tetragonal MgLa₂Y intermetallic [P4mm, No. 99], (001) biaxial strain, ε = +0.8% / HSE06 hybrid DFT / density of states within about 0.2 eV of the Fermi level 1.023 states/eV per atom / mean Fermi velocity 2.986 10⁵ m/s / energy relative to the unstrained cell 0.420 meV/atom / mean in-plane stress, positive in tension 0.329 GPa
hexagonal RuB (ruthenium boride) [P6₃/mmc, No. 194] / SOGGA / density of states within about 0.2 eV of the Fermi level 0.243 states/eV per atom / mean Fermi velocity 6.982 10⁵ m/s / energy relative to the P-6m2 structure 79.00 meV/atom
cubic CrSi (chromium silicide) [P2₁3, No. 198] / DFT (PBEsol) / density of states within about 0.2 eV of the Fermi level 1.048 states/eV per atom
rhombohedral Mn [R3̄m, No. 166], external pressure of 15 GPa / r2SCAN meta-GGA / density of states within about 0.2 eV of the Fermi level 1.234 states/eV per atom / mean Fermi velocity 3.123 10⁵ m/s
tetragonal BaMgZnGa₂ intermetallic [I4̄m2, No. 119] / MS-B86bl / density of states within about 0.2 eV of the Fermi level 0.436 states/eV per atom
orthorhombic YLa₂Al₂ intermetallic [Cmmm, No. 65] / HSE06 hybrid DFT / density of states within about 0.2 eV of the Fermi level 0.938 states/eV per atom
cubic LaRh₃B (lanthanum rhodium boride) [Pm3̄m, No. 221] / HSE06 hybrid DFT / density of states within about 0.2 eV of the Fermi level 0.504 states/eV per atom
tetragonal YMn₂GeSi [I4mm, No. 107] / SCAN+rVV10 / density of states within about 0.2 eV of the Fermi level 0.501 states/eV per atom / spin polarisation near the Fermi level -40.72 % / largest spin moment on one atom 2.368 μB
orthorhombic TiNb₂Mo₃ intermetallic [Cmmm, No. 65] / LDA (VWN) / density of states within about 0.2 eV of the Fermi level 0.925 states/eV per atom
tetragonal NbAuAl intermetallic [I4mm, No. 107] / HSE06 hybrid DFT / density of states within about 0.2 eV of the Fermi level 0.436 states/eV per atom / mean Fermi velocity 4.736 10⁵ m/s
La2NiGa [R3m] / HSE06 hybrid DFT (remark: doubtful: it relaxed to a cell whose proportions differ from the given one's by over 8%) / density of states within about 0.2 eV of the Fermi level 0.942 states/eV per atom / mean Fermi velocity 2.417 10⁵ m/s
tetragonal SrAuCuSi₂ (strontium gold copper silicide) [I4̄m2, No. 119], ε_[001] = +0.8%, uniaxial / DFT (PBEsol) / density of states within about 0.2 eV of the Fermi level 0.309 states/eV per atom / energy relative to the unstrained cell 0.440 meV/atom / uniaxial stress, positive in tension 0.983 GPa